Computed values

compound & symmetry & system & functional & remark & electron band mass [mₑ] & experiment \\
\hline
Ne & Im-3m & - & HSEsol & - & 0.77 & Ne (solid, Fm-3m): electron mass 0.5 m_e (from Wannier series of methyl iodide impurity, impurity absorption spectra) \\
monoclinic Cu$_{2}$SiS$_{3}$ & - & under +5.4% shear between [100] and [010] & r2SCAN meta-GGA & - & 0.27 & - \\
RhCs$_{3}$F$_{6}$ & R$\bar{3}$ & - & HSE06 hybrid DFT & doubtful & 2.03 & - \\
BaPbHgO2Br2 & Cm & - & HLE17 & - & 1.00 & - \\
PbRbP & P6$_{3}$mc & - & MVS & - & 0.17 & - \\
MoLiKO$_{4}$ & I$\bar{4}$ & - & r2SCAN meta-GGA & - & 3.18 & - \\
PbB$_{2}$Se$_{4}$ & I422 & - & TASK & doubtful & 0.68 & - \\
SrBi2O4 & C2/m & - & r2SCAN+D3(BJ) & - & 0.45 & - \\
C$_{22}$H$_{12}$N$_{2}$O$_{2}$S & P$\bar{1}$ & under an applied pressure of 4 GPa & rVV10 & doubtful & 4.14 & - \\
RaMnTeO6 & P312 & - & SCAN & - & 0.95 & - \\
GeSi2O6 & C222 & +1.6% biaxial strain in the (001) plane & r2SCAN meta-GGA & - & 0.54 & - \\
Rb2KCu3Bi2 & No. 166 & - & PBEsol+D3(BJ) & - & 0.21 & - \\
ZnMg$_{2}$O$_{3}$ & I4/mmm & (100) plane strained biaxially by +0.5% & DFT (PBEsol) & - & 0.28 & - \\
GeC & P3m1 & under an applied pressure of 6 GPa & GFN1-xTB (tight binding) & - & 0.39 & - \\
scheelite-type TcKO$_{4}$ & - & - & DFT (PBEsol) & - & 2.55 & - \\
HgMgTe$_{2}$ & Pmn2$_{1}$ & [010] axis strained uniaxially by -1.5% & rSCAN & - & 0.10 & - \\
As2CsMg3PZn & Pmm2 & - & DFT (PBEsol) & - & 0.28 & - \\
Ge$_{3}$Si$_{3}$N$_{8}$ & C2 & using the Sn$_{3}$Si$_{3}$N$_{8}$ cell parameters & r2SCAN meta-GGA & - & 0.24 & - \\
BiLuSr$_{2}$O$_{6}$ & C2/m & (010) plane strained biaxially by +0.8% & DFT (PBEsol) & doubtful & 0.47 & - \\
C3H3IO2 & Cmce & at 0.5 GPa & HSE06+D3(BJ) & - & 1.73 & - \\
SnPb$_{4}$Se$_{2}$Te$_{3}$ & R$\bar{3}$m & - & DFT (PBEsol) & doubtful: the gap is so narrow that the bands may be inverted & 0.12 & - \\
Nb$_{2}$FeS$_{6}$ & Cm & [010] axis strained uniaxially by -1.6% & vdW-DF-C09 & doubtful & 1.01 & - \\
TlScAg$_{2}$S$_{4}$ & I$\bar{4}$ & - & r2SCAN meta-GGA & - & 0.37 & - \\
CuAuK$_{4}$AsP & Cm & under an applied pressure of 3 GPa & N12 & - & 0.34 & - \\